Calculations on an O atom (bonded to 3 In and 1 Zn at 1.96 to 2.36 Å) in amorphous InGaZnO4 (cooled at 3 K/ps) (defect-free, quenched sample 4) with r²SCAN (remark: such values missed their lab check; a learned potential made the glass) yield a quadrupole coupling C_Q of ¹⁷O of -2.32 MHz and a field-gradient asymmetry η of 0.40.